DFT results

crystal, symmetry, case, theory, lattice thermal conductivity (κxx + κyy + κzz)/3 at 300 K in r2SCAN [W/(m K)], smallest eigenvalue of the κL tensor at 300 K (r2SCAN-BTE) [W/(m K)], max/min LTC anisotropy at 300 K (DFT-r2SCAN + BTE), "⟨Γ/ω⟩ (phonon BTE, r2SCAN, 300 K) [%]", "relative coherence contribution to the lattice thermal conductivity at 300 K (BTE, r2SCAN) [%]"
Zn3Si2O7, C222_1, temperature: 300, Boltzmann equation in r²SCAN, 10.5, 8.74, 1.34, 1.34, 2.35
Zn3BeTe4, P-43m, temperature: 300, Boltzmann equation in r²SCAN, 15.6, 15.64, 1.00, 0.65, 1.09
Be4Sb2SiTe3, I-4m2, temperature: 300, Boltzmann equation in r²SCAN, 51.8, 33.85, 1.79, 0.24, 0.17
hexagonal lanthanum oxide, P-3m1, temperature: 300, Boltzmann equation in r²SCAN, 4.1, 3.99, 1.03, 3.80, 7.00